DFT results

compound & space group & method & result \\
\hline
NaScV$_3$O$_5$ & #6 & r²SCAN+U & density 4.64 g cm⁻³ \\
Ca2Mg(BO3)2 & C2/m & r²SCAN+rVV10 & rigidity modulus 38 GPa; elastic modulus 104 GPa \\